Computed values

Cu in Fm-3m, Al-S pair (Al on Cu's site and S on Cu's site), 108-site supercell, 3.72 Å apart, on lattice sites 3.57 Å apart, sharing 4 host neighbours by r²SCAN → change in total relaxation volume on association of the two defects 0.1 Å³, maximum displacement d_max of the host atoms 0.05 Å, QTAIM atomic charge q(Al) 1.73 e, shortest Al-Cu interatomic distance 2.53 Å, off-center displacement of Al 0.04 Å, QTAIM atomic charge q(S) -0.75 e